Ti3Hf3Al2C4 (P-3m1)
functional: rSCAN
remark: doubtful: it includes the strain energy of another functional's geometry
formation energy: -0.92 eV atom⁻¹

Hf3SiO8 (Cmmm), Pmmm order
functional: DFT (PBE)
formation energy: -3.26 eV atom⁻¹

copper aluminum oxide (R-3m)
functional: optB88-vdW
remark: doubtful: it includes the strain energy of another functional's geometry
formation energy: -2.09 eV atom⁻¹

AgInSn (Imm2)
functional: BLYP
remark: doubtful: it includes the strain energy of another functional's geometry
formation energy: 0.26 eV atom⁻¹

hexagonal perovskite barium vanadium sulfide
functional: MACE-MPA-0 (machine-learned potential)
formation energy: -1.36 eV atom⁻¹

Zn3SSe2 (P-3m1)
functional: PET-MAD-S 1.6 (machine-learned potential)
formation energy: -0.59 eV atom⁻¹

In2CO (P-6m2)
functional: DFT (PBEsol)
formation energy: -0.09 eV atom⁻¹

ScAlO3 (R32)
functional: MACE-MPA-0 (machine-learned potential)
formation energy: -3.35 eV atom⁻¹

AuTlCl4 (C2/m)
functional: rVV10
remark: doubtful: it includes the strain energy of another functional's geometry
formation energy: -0.54 eV atom⁻¹

carbon dioxide (P3221)
functional: DFT (PBE)
remark: doubtful: it includes the strain energy of another functional's geometry
formation energy: -0.70 eV atom⁻¹

ScPb2TaO6 (Pmm2)
functional: DFT (PBE)
remark: doubtful: it includes the strain energy of another functional's geometry
formation energy: -2.34 eV atom⁻¹

Mo2PTe2 (R-3m)
functional: vdW-DF-cx
remark: doubtful: it includes the strain energy of another functional's geometry
formation energy: -0.16 eV atom⁻¹